Computed values

| compound | symmetry | case | theory | remark | result |
|---|---|---|---|---|---|
| low-density amorphous InGaZnO4 (5.53 g/cm³) | - | H atom (neighbours In at 1.94 Å (which has 4 O), In at 1.97 Å (4 O); nearest O at 2.66 and 2.71 Å) at an O vacancy holding one H (charge +1; as H on metal; the missing O was bonded to 4 In; nearest metals In at 2.2 Å, In at 2.3 Å, In at 2.5 Å, In at 2.5 Å and Ga at 3.5 Å) | DFT-r2SCAN | such values missed their lab check, which had only other elements; a learned potential made the glass | C_Q(²H) -0.030 MHz; asymmetry η_Q of the quadrupole coupling tensor 0.74 |
| hexagonal wurtzite AlN with a cation-site Mg fraction of 2.08% and an anion-site O fraction of 2.08% | - | cell and ions relaxed to zero stress, single Al47MgN47O SQS cell | DFT-r2SCAN | the same calculation in r2SCAN+rVV10 missed its lab check | electromechanical coupling coefficient k_t² 6.7 % |
| the reaction CH3C(CH2)NCH* → CH2C(CH2)NCH* + H* on Si-terminated CoSi2(111) | - | - | harmonic transition-state theory on optB88-vdW//rev-vdW-DF2 | the same calculation in rev-vdW-DF2 missed its lab check on barriers | 200 °C forward rate constant, log10(k/s⁻¹) 2.1; 300 °C forward rate constant, log10(k/s⁻¹) 3.8; 400 °C forward rate constant, log10(k/s⁻¹) 5.0; log10 k_b (s⁻¹ per site, unit coverages) at 300 °C 5.6 |
| gas-phase abstraction from MoBr4 by CH3 to form MoBr3 and CH3Br | - | - | PBE0-D3(BJ)//ωB97X-D3(BJ) | the same calculation in ωB97M-V missed its lab check on transition metals' reaction enthalpies | enthalpy of reaction at 298 K -11.5 kJ/mol |
| GaSb | F-43m, No. 216 | selenium on an antimony site at an antiphase domain boundary lying on (110), net charge +1 e | r2SCAN (VASP) | - | Q_Bader(Se), site nearest the fault plane -0.7 e; distance from Se on the site closest to the fault plane to its nearest Ga neighbor 2.646 Å; distance of the Se atom from its nominal position when occupying the site nearest the fault plane 0.05 Å; QTAIM charge of Se at a site remote from the fault -0.7 e; smallest selenium–gallium separation well away from the fault 2.628 Å; off-site shift Δr(Se) at a site remote from the fault 0.00 Å |
| amorphous In-Ga-Zn oxide (In:Ga:Zn = 1:3:2) | - | O atom (bonded to 2 Ga and 1 Zn at 1.84 to 1.94 Å), defect-free, quenched sample 2 | DFT-r2SCAN | such values missed their lab check; a learned potential made the glass | ¹⁷O quadrupolar coupling constant C_Q 4.51 MHz; asymmetry η_Q of the quadrupole coupling tensor 0.23 |
| aqueous half-reaction [CrCl(H2O)5]²⁺ + e⁻ ⇌ [CrCl(H2O)4]⁺ + H2O | - | - | PBE0-D3(BJ)/SMD//B3LYP-D4 with no outer waters and a literature proton hydration energy | the same calculation in ωB97M-V/SMD missed its lab check; the method's mean absolute error on like measurements is 0.38 V | standard reduction potential vs. SHE 0.23 V |
| AgTaO3 | R-3c | - | DFT-PBEsol | the same calculation in r2SCAN+rVV10 missed its lab check; the soft mode is very sensitive to the pseudopotentials | static k value (at 0 K) 349 |